At the TM level, the (11-20) surface of B2PSb (space group R3m) (6.9 Å film) shows an E_vac − E_VBM of 5.14 eV.

According to SCAN+rVV10, a (100) slab of ScSbTe (space group I4/mmm) (4.1 Å film) has an E_vac − E_VBM of 5.12 eV.

According to DFT-PBEsol, an ultrathin sheet of GaSe2 has an E_vac − E_VBM of 4.77 eV.

At the HISS level, the (110) surface of GaAl2P3 (space group C2221) (10.4 Å film) shows an E_vac − E_VBM of 6.24 eV.

According to DFT (LDA), a (100) slab of SrS3 (space group P-421m) (16.6 Å film) has an E_vac − E_VBM of 5.37 eV.

According to DFT-PBEsol, a (101) slab of Cs3Au2Br (space group P4/mmm) (8.0 Å film) has an E_vac − E_VBM of 3.01 eV.

According to DFT-r2SCAN, a (001) slab of CsTl2NbTe4 (space group I-42m) (13.5 Å film) has an E_vac − E_VBM of 5.53 eV.

At the DFT-r2SCAN level, a (100) slab of TiSiO4 (space group P-421m) (8.7 Å film) shows an E_vac − E_VBM of 8.00 eV.

At the HISS+SOC level, the (100) surface of PbClI (space group P4/nmm) (11.8 Å film) shows an E_vac − E_VBM of 7.19 eV.

Experimentally, SnS2 (P-3m1) has an ionisation energy of 6.44 eV (single crystal, 300 K, slight surface contamination, possible band bending, XPS). According to rev-vdW-DF2, a sheet of 2H-SnS2 (space group P-3m1) (1 layer) has an E_vac − E_VBM of 6.92 eV.

According to DFT-r2SCAN, the (100) surface of KMoPO5Cl (space group P4/nmm) (9.7 Å film) has an E_vac − E_VBM of 5.69 eV.

At the r2SCAN+D3(BJ) level, a (110) slab of Si2CGe (space group Fmm2) (13.0 Å film) shows an E_vac − E_VBM of 4.85 eV.

According to sX-LDA, the (11-20) surface of HfTeH2 (space group R3m) (7.1 Å film) has an E_vac − E_VBM of 5.37 eV.

At the vdW-DF2 level, the (010) surface of Tl5Cl3Br2 (space group C2/m) (8.8 Å film) shows an E_vac − E_VBM of 5.87 eV.

At the HISS level, a (100) slab of Pb4CdTe5 (space group C2/m) (11.6 Å film) shows an E_vac − E_VBM of 4.95 eV.

At the DFT-HSE06 level, the (100) surface of Y4ScSb5 (space group I4/m) (9.6 Å film) shows an E_vac − E_VBM of 4.30 eV.